DFT results

Calculations on the O atom (of those within 4 Å) whose 1s level changes most at an O vacancy (charge +2) in amorphous In-Ga-Zn-O (In:Ga:Zn = 4:2:3) with r2SCAN with half a core hole (remark: such values missed their lab check; a learned potential made the glass; some sites aren't minima in HSE06; some sites include a lasting rearrangement of the glass) yield a spread (1 s.d.) of the shift in the centre of gravity of the O K-edge absorption among 24 sites of 0.23 eV, a mean change in the first moment of the O K-edge absorption spectrum of each atom on introducing the defect, over the 5 O atoms bonded to 2 In, 1 Ga and 1 Zn of 0.02 eV, a mean O K-edge center-of-mass shift with respect to the defect-free structure at the same site, 3 sites bonded to 3 In of -0.09 eV and an O K-edge absorption centroid shift relative to the same atom without the defect, averaged over the 3 sites coordinated by 3 In and 1 Zn of -0.18 eV.